Computed values

hafnium dioxide (Pca21, orthorhombic), La–Zr defect pair (La_Hf–Zr_Hf), charge 0, spin 1/2, about C1 symmetry, nucleus: Zr with 7 O at 1.98 to 2.31 Å, part of the defect, 3.69 Å from the atom with the most spin; HSE06 (remark: a lower, rearranged state exists; the electron may be partly the host's own); ⁹¹Zr quadrupole coupling constant C_Q: 30.1 MHz; η: 0.56; ∫(ρ↑ − ρ↓) dV over the atom's Voronoi cell: 0.000 electrons